{"formula": "amorphous In-Zn oxide (In:Zn = 1:3)", "case": "O atom (neighbours In at 2.15 Å (which has 5 O), In at 2.21 Å (5 O), In at 2.23 Å (6 O), In at 2.24 Å (6 O); 3.13 Å from the defect) at an O vacancy (charge +1; the missing O was bonded to 2 In and 2 Zn; nearest metals Zn at 1.8 Å, In at 2.1 Å, Zn at 2.2 Å, In at 2.9 Å and Zn at 3.0 Å)", "xc": "HSE06 on r2SCAN geometries", "remark": "a learned potential made the glass; it may ionize in a larger cell; this form is never the stable one in HSE06", "s-orbital spin population in the atom's PAW sphere [electrons]": 0.007, "p spin population ρp inside the atom's PAW sphere [electrons]": 0.051}
{"formula": "gaseous TaMeCl⁺", "case": "triplet, cation of: chloro(methyl)tantalum", "xc": "ωB97X-D3(BJ)", "zero-point energy [eV]": 0.954, "lowest harmonic frequency [1/cm]": 128, "highest vibrational frequency in the harmonic approximation [1/cm]": 3156}
{"formula": "gaseous GaEtCl⁺", "case": "singlet, cation of: chloro(ethyl)gallium", "xc": "ωB97X-D3(BJ)", "zero-point energy [eV]": 1.828}
{"formula": "bond scission of adsorbed CH3C(CH2)C(CH2)(CH3)O that gives CH3C(CH)C(CH2)(CH3)O* and H* on ruthenium (0001)", "xc": "harmonic transition-state theory on optB88-vdW//rev-vdW-DF2", "remark": "the same calculation in rev-vdW-DF2 missed its lab check on barriers", "200 °C forward rate constant, log10(k/s⁻¹)": 9.3, "300 °C forward rate constant, log10(k/s⁻¹)": 10.0, "400 °C forward rate constant, log10(k/s⁻¹)": 10.4, "log10 of the reverse rate constant in s⁻¹ at 300 °C, per site at unit coverages": 7.5}
{"formula": "amorphous In-Ga-Zn-O (In:Ga:Zn = 1:3:2)", "case": "Zn atom (bonded to 4 O at 1.93 to 1.94 Å), defect-free, melt-quenched sample 5", "xc": "r2SCAN with semicore states", "remark": "such values missed their lab check; a learned potential made the glass", "⁶⁷Zn NQCC (C_Q) [MHz]": 11.9}
{"formula": "the reaction CNH* → NH* + C* on Ir(111)", "xc": "harmonic transition-state theory on optB88-vdW//rev-vdW-DF2", "remark": "the same calculation in rev-vdW-DF2 missed its lab check on barriers", "200 °C forward rate constant, log10(k/s⁻¹)": -9.5, "300 °C forward rate constant, log10(k/s⁻¹)": -6.0, "400 °C forward rate constant, log10(k/s⁻¹)": -3.4, "log10 of the reverse rate constant in s⁻¹ at 300 °C, per site at unit coverages": -5.0}
{"formula": "Zr adatom on a free-standing h-BN monolayer with a 21.8° 5-7 grain boundary with B-B bonds", "xc": "RPBE on r2SCAN+rVV10 geometries", "remark": "not checked against measurements; assumes that the spin changes freely", "crossing barrier from the upper face to the lower face, with the landed adatom as initial state [eV]": 2.60, "permeation barrier through the sheet from the lower side, relative to the adsorption site where the atom lands [eV]": 2.92}
{"formula": "Mo vacancy on Si-terminated A15 Mo3Si(110)", "case": "ideal surface with the energetically preferred termination", "xc": "PBEsol", "remark": "the same calculation in r2SCAN missed its lab check on pure metals' adatoms", "barrier height for migration along the [001] direction [eV]": 1.41, "E_f + Em, diffusion ∥ [001], stoichiometric, 300 °C [eV]": 3.16, "diffusion barrier along [001] measured from the lowest-energy metastable state on the pathway [eV]": 0.88, "activation energy for migration across [001] [eV]": 3.23, "ΔEf + ΔEm for diffusive transport perpendicular to [001], stoichiometric crystal at 300 °C [eV]": 4.98}
{"formula": "Ge_Sn in free-standing monolayer 1T-SnSe2", "xc": "dielectric-dependent range-separated hybrid r2SCAN", "remark": "a further charge may be stable", "lowest-energy charge state for a mid-gap Fermi level [e]": 0.00, "highest thermodynamically stable charge state [e]": 2, "minimum stable charge state [e]": -1}
{"formula": "Si-I", "case": "In_Si–F_i center, charge 0, C1 but nearly Cs symmetry, local vibrational mode: the only one, mainly a stretch of Si-F", "xc": "PBEsol at r2SCAN's lattice", "vibrational wavenumber in the harmonic approximation using a cell with 64 sites and a single k point [1/cm]": 694}
{"formula": "the aqueous cleavage of the B-O bond of B(OH)2-OSi(OH)3 (a cluster model of borosilicate glass) by acid hydrolysis with H3O⁺", "case": "1 further explicit water, etchant at 1 mol/L, associative path", "xc": "ωB97M-V/SMD//B3LYP-D4", "remark": "this method missed its lab check; with so few waters the separated reactants lie too high, so the etchant seems too reactive", "gas-phase electronic energy component of the Gibbs free energy of activation at 25 °C [kJ/mol]": -72.8, "continuum solvation contribution to ΔG‡ at 25 °C [kJ/mol]": 92.3, "ΔZPE term of the free-energy barrier ΔG‡ at 25 °C [kJ/mol]": 6.0, "thermal contribution to the activation enthalpy (excluding zero-point energy) at 25 °C [kJ/mol]": -2.5, "entropy term (-TΔS) of the free energy barrier at 25 °C [kJ/mol]": 50.6}
{"formula": "gaseous WF5(NEt2)", "case": "name: (diethylamido)pentafluorotungsten", "xc": "ωB97X-D3(BJ)", "largest ∠F–W–N [deg]": 180}
{"formula": "an isolated pair of neutral B and Ne atoms", "case": "lowest electronic state found", "xc": "scalar-relativistic r2SCAN", "E_HOMO at R = 1.2 Å [eV]": -3.45, "E_HOMO at R = 1.3 Å [eV]": -3.65, "E_HOMO at R = 1.4 Å [eV]": -3.79, "E_HOMO at R = 1.5 Å [eV]": -3.90, "E_HOMO at R = 1.6 Å [eV]": -3.99, "E_HOMO at R = 1.8 Å [eV]": -4.14}
{"formula": "an isolated pair of neutral V and Re atoms", "case": "lowest electronic state found", "xc": "scalar-relativistic r2SCAN", "E_HOMO at R = 0.3 Å [eV]": -5.30, "E_HOMO at R = 0.35 Å [eV]": -5.21, "E_HOMO at R = 0.4 Å [eV]": -5.45, "E_HOMO at R = 0.45 Å [eV]": -2.71, "E_HOMO at R = 0.5 Å [eV]": -3.03, "E_HOMO at R = 0.6 Å [eV]": -2.92}
{"formula": "Si3N4 on the polar faces of Al0.25Ga0.75N", "case": "Si atom (bonded to 1 H at 1.51 Å and 4 N at 1.78 to 1.89 Å; bonded to the added H; 5.3 Å into the amorphous Si3N4 from the interface at the N face (000-1) of Al0.25Ga0.75N) at interstitial H (charge -1; 4.9 Å into the amorphous Si3N4 from the interface at the metal face (0001) of Al0.25Ga0.75N) in a stack", "xc": "PBEsol ΔSCF on HSE06 geometries", "remark": "atoms' shifts narrowly missed their lab check; one small model of the interface; the frozen core made Si's shifts 12% too large in test molecules", "Si 2p binding energy shift relative to the average inside the defect-free amorphous Si3N4 [eV]": -1.09, "initial-state contribution to the Si 2p core-level shift relative to the mean line position inside defect-free amorphous Si3N4 [eV]": -0.98, "Si 2p final-state shift, referenced to the mean peak position in the interior of the pristine amorphous Si3N4 [eV]": -0.11}
{"formula": "O diffusion along the coincidence interface of Cu(111) with Ti-terminated TiN(111)", "case": "matched at 4:3 surface cells, rotated by 30°, TiN strained by -2.4% and -2.4%", "xc": "r2SCAN", "remark": "this method missed its lab check; an idealized interface", "activation energy Q for diffusion parallel to [-101], incl. any defect formation [eV]": 0.80, "activation energy Q for diffusion parallel to [1-21], incl. any defect formation [eV]": 0.80, "minimum activation energy over directions, referenced to bulk diffusion [eV]": 0.20, "minimum Qgb plus segregation energy, relative to lattice diffusion [eV]": -2.86}
{"formula": "amorphous In-Ga-Zn-O (In:Ga:Zn = 1:1:2)", "case": "In atom (neighbours O at 2.07, 2.08, 2.25 and 2.26 Å; H at 1.71 Å; nearest metal Zn at 2.96 Å; 1.71 Å from the defect) at an O vacancy holding two H (charge 0; as two H on metals; the missing O was bonded to 2 In and 2 Zn; nearest metals Zn at 2.1 Å, Zn at 2.2 Å, In at 2.2 Å, In at 2.5 Å and Zn at 3.5 Å)", "xc": "r2SCAN", "remark": "not checked against measurements; a learned potential made the glass; with the core hole its sign may differ", "In 1s binding energy shift in the initial-state approximation, relative to the In mean in the pristine film [eV]": 0.41, "initial-state ΔBE(In 1s) vs. the same atom without the defect [eV]": 0.14}
{"formula": "Al-terminated Al3Ta(110) with B at the transition state for inward diffusion", "case": "B areal density 1.4 × 10¹⁴ cm⁻², lowest-energy subsurface site no deeper than 2.15 Å ↔ lowest-energy site at 2.15–5 Å depth", "xc": "rev-vdW-DF2", "largest host-lattice atomic displacement u_max [Å]": 0.63, "host-lattice strain energy [eV]": 1.63}
{"formula": "amorphous In-Ga-Zn-O (In:Ga:Zn = 2:1:2)", "case": "In atom (with a share of the trapped electrons; neighbours O at 2.08, 2.35, 2.35 and 2.48 Å; nearest metal In at 2.87 Å; 2.06 Å from the defect) at an O vacancy holding one H (charge -1; as H on metal; the missing O was bonded to 3 In; nearest metals In at 2.1 Å, In at 2.1 Å, In at 2.2 Å, Ga at 3.3 Å and In at 3.3 Å)", "xc": "r2SCAN", "remark": "a learned potential made the glass; metals trap two of the electrons, and in HSE06 such forms are almost never as stable as charge +1", "defect-induced increase in the s-electron population of the atom's sphere": 0.21}
{"formula": "one Fe atom on defect-free freestanding single-layer 1H-WS2", "xc": "HSE06+rVV10 on r2SCAN+rVV10 geometries", "remark": "the same calculation in r2SCAN+rVV10 missed its lab check", "binding energy at the most stable site, relative to the free atom (positive = bound) [eV]": 0.63, "relative energy of the permeation transition state (reference: isolated atom) [eV]": 1.99}
{"formula": "β-Si3N4(0001) surface terminated with 6.0 OH nm⁻² and 6.0 NH nm⁻²", "case": "reaction O-H* + MoF6 → O-MoF5* + HF, simulation cell cross-section 1.50 nm²", "xc": "r2SCAN+rVV10", "remark": "this method missed its lab check on barriers; includes a surface proton's move; the slab has a lower form", "barrier height measured from the adsorbed state [eV]": 1.12}
{"formula": "gaseous AlMe2", "case": "name: dimethylaluminium", "xc": "B2GP-PLYP-D3(BJ)//ωB97X-D3(BJ)", "remark": "not checked against measurements", "IP_vert [eV]": 6.97, "electron affinity at the fixed neutral geometry [eV]": 0.52, "EA (adiabatic) [eV]": 0.80, "anion VDE [eV]": 1.03}
{"formula": "pristine Cu(111)", "case": "surface Cu atom (bonded to 9 Cu, and to Ge of the adsorbate; level with the adsorbate-free surface's top heavy atom; one of 2 alike) beside reacted GeI4 (split into GeI (on Cu) and 3 × I (on Cu)), at a coverage of 1.14/nm²", "xc": "r2SCAN on r2SCAN+rVV10 geometries", "remark": "other products may be lower", "ground-state Bader charge of Cu [e]": -0.07, "Bader charge on Cu in the core-hole state, including the charge of the hole [e]": 0.42, "range of initial-state Cu 2p3/2 core-level shifts among like atoms (max − min) [eV]": 0.09}
{"formula": "gas-phase EI fragmentation HSCH2CH2SH + e⁻ → [HSCH2CH2S]⁺ (rearrangement ion) + H + 2e⁻", "case": "parent molecule: 1,2-ethanedithiol", "xc": "ωB97M-V//ωB97X-D3(BJ)", "remark": "not checked against measurements", "thermodynamic threshold energy at 0 K [eV]": 10.33}